Simulation summary

Task: estimate the r2SCAN ΔSCF on r2SCAN+rVV10 geometries result for a Cl atom (bonded to 2 Zn of the surface) of the adsorbed product of the step MoO2Cl* → MoO2* + Cl* (earlier: MoO2Cl2 dissociates at its bond to Cl) on clean wurtzite ZnO(101̄0) (adsorbed at a surface density of 0.75 × 10¹⁴ per cm²) (remark: its lab check passed, but had no case like this; the product may have lower forms).
Answer: Cl 2p3/2 core-level binding energy (CLBE, from the surface's pre-adsorption vacuum level, aligned to one measured peak) 203.70 eV

Task: estimate the RPBE ΔSCF on r2SCAN+rVV10 geometries result for a Cl atom (bonded to Ta, and to Ru of the surface; one of 2 alike) of intact adsorbed TaCl5 on bare Ru(0001) (coverage 0.99 per nm²) (remark: its lab check passed, but had no case like this).
Answer: BE(Cl 2p3/2) relative to the Fermi edge with single-line experimental calibration 199.06 eV

Q: What does PBEsol ΔSCF on r2SCAN+rVV10 geometries give for a Cl atom (bonded to Hf; accepting an H bond from O; one of 4 alike) of intact adsorbed HfCl4 on hydroxylated α-Al₂O₃ (0001) facet with bridge-bonded OH at a surface concentration of 15.3/nm² (adsorbed at a surface density of 0.73 × 10¹⁴ per cm²) (remark: its lab check passed, but had no case like this)?
A: The Cl 2p3/2 core-level binding energy (CLBE, from the surface's pre-adsorption vacuum level, aligned to one measured peak) is 202.20 eV.

Q: What does r2SCAN ΔSCF on r2SCAN+rVV10 geometries give for a Cl atom (bonded to 2 Ir of the surface) of reacted SiMeCl3 (split into CH3Cl2Si (on Ir and O) and Cl (on Ir)) on O-covered Ir(111) (0.25 ML, fcc sites, 2×2) (adsorbed at a surface density of 0.98 × 10¹⁴ per cm²) (remark: its lab check passed, but had no case like this; other products may be lower)?
A: The BE(Cl 2p3/2) relative to the Fermi edge with single-line experimental calibration is 198.08 eV.

Q: What does PBEsol ΔSCF on r2SCAN+rVV10 geometries give for a Cl atom (bonded to Si) of intact adsorbed SiMe2Cl2 on bare Si(100) slab with p(2×2) dimer buckling (adsorbed at a surface density of 0.85 × 10¹⁴ per cm²) (remark: its lab check passed, but had no case like this; at best metastable, as a reacted form is lower)?
A: The Cl 2p3/2 core-level binding energy (CLBE, from the surface's pre-adsorption vacuum level, aligned to one measured peak) is 205.61 eV.

Q: What does RPBE ΔSCF on r2SCAN+rVV10 geometries give for a Cl atom (bonded to W, and to Ru of the surface; Cl-W 2.42 Å, Cl-surface Ru 2.44 Å) of intact adsorbed WOCl4 on bare RuAl (110) substrate (adsorbed at a surface density of 1.00 × 10¹⁴ per cm²) (remark: its lab check passed, but had no case like this; at best metastable, as a reacted form is lower)?
A: The BE(Cl 2p3/2) relative to the Fermi edge with single-line experimental calibration is 198.64 eV.

Task: estimate the PBEsol ΔSCF on r2SCAN+rVV10 geometries result for a Cl atom (in Cl2HHfO; bonded to Hf; one of 2 alike) of the adsorbed product of the step O-HfCl3* + H2O → O-HfCl2(OH)* + HCl (earlier: HfCl4 binds at O-H and loses Cl as HCl) on α-cristobalite SiO₂(101) slab with single (Q3) silanols at a coverage of 4.9 nm⁻² (adsorbed at a surface density of 0.61 × 10¹⁴ per cm²) (remark: its lab check passed, but had no case like this; the product may have lower forms).
Answer: Cl 2p3/2 core-level binding energy (CLBE, from the surface's pre-adsorption vacuum level, aligned to one measured peak) 204.95 eV

Q: What does PBEsol ΔSCF on r2SCAN+rVV10 geometries give for a Cl atom (in ClH2Si; bonded to Si) of the adsorbed product of the step N-H* + SiH2Cl2 → N-SiH2Cl* + HCl on β-Si₃N₄(0001) surface with 6.0 NH₂ and 6.0 NH groups per nm² (adsorbed at a surface density of 0.67 × 10¹⁴ per cm²) (remark: its lab check passed, but had no case like this; the product may have lower forms)?
A: The Cl 2p3/2 core-level binding energy (CLBE, from the surface's pre-adsorption vacuum level, aligned to one measured peak) is 204.01 eV.